Computed values

compound & case & theory & remark & mean Ba Born charge Z* parallel to a [e] & mean barium dynamical effective charge along the b axis [e] & mean Z*$_{cc}$(Ba) [e] & mean Na Born charge Z* parallel to a [e] & mean sodium dynamical effective charge along the b axis [e] & mean Z*$_{cc}$(Na) [e] \\
\hline
BaTiO$_{3}$ (perovskite, 8 f.u. cell, 1 Na in place of Ba, 1 Nb in place of Ti) & single SQS realization in space group R3m, no external stress, a ≤ b ≤ c in the pseudocubic frame & PBEsol on r²SCAN+rVV10 geometries & not checked against measurements & 2.77 & 2.77 & 2.77 & 1.21 & 1.21 & 1.21 \\